Computed values

r2SCAN predicts that NaNd2IrO6 (P21/c) has a M_tot (excl. 4f) of 0.00 μB per formula unit.

r2SCAN gives HoFe6Ge6 (Cmcm, no. 63) a M_tot (excl. 4f) of 0.00 μB per formula unit.

r2SCAN predicts that SrHo2CuO5 (Pnma, no. 62) has a M_tot (excl. 4f) of 0.00 μB per formula unit.

r2SCAN+U gives BaErMn2O5 (P4/nmm) a M_tot (excl. 4f) of 0.00 μB per formula unit.